Computed values

Within vdW-DF-cx, a nanosheet of P-AuBr (1 monolayer) is found to have an E_vac − E_VBM of 5.44 eV.
Within HSEsol, vacancy-ordered double perovskite PdRb₂Cl₆(111) surface in Fm3̄m, No. 225 (5.7 Å slab) is found to have an E_vac − E_VBM of 7.74 eV.
Within LDA, rutile MgF₂(110) surface in P4₂/mnm, No. 136 (16.4 Å slab) is found to have an E_vac − E_VBM of 9.05 eV.
Within PBE, the (100) surface of rutile SnO2 in P42/mnm (12.1 Å film) is found to have an E_vac − E_VBM of 8.00 eV. When SnO2 (P42/mnm) is measured, the ionisation energy is 8.6 eV.
A nanosheet of GaIn₃Se₃S was studied in vdW-DF-cx, where its E_vac − E_VBM equals 6.05 eV.
rhombohedral CuCoHf₂Ge₂(112̄0) surface in R3m, No. 160 (8.2 Å slab) was studied in PBE, where its E_vac − E_VBM equals 4.15 eV.
A sheet of MoSTe was studied in PBEsol (remark: doubtful), where its E_vac − E_VBM equals 4.48 eV.
The (11-20) surface of SnPbSTe in R3m (6.6 Å film) was studied in PBE, where its E_vac − E_VBM equals 4.45 eV.
Within LDA, zinc-blende AlP(110) surface (11.7 Å slab) is found to have an E_vac − E_VBM of 5.88 eV.
orthorhombic In₄Se₃(110) surface in Pnnm, No. 58 (9.3 Å slab) was studied in HSE06 (remark: doubtful: the step to a band edge, which was taken from another method's bands, may not hold here), where its E_vac − E_VBM equals 4.75 eV.
Within HSE06, neutral Te_Se in a sheet of Bi₂Te₂Se (35-atom simulation cell, biaxially strained in-plane by -1%) is found to have an E_vac − E_VBM of 5.68 eV.
rhombohedral AlBAs₂(112̄0) surface in R3m, No. 160 (9.3 Å slab) was studied in PBE+D3(BJ), where its E_vac − E_VBM equals 4.92 eV.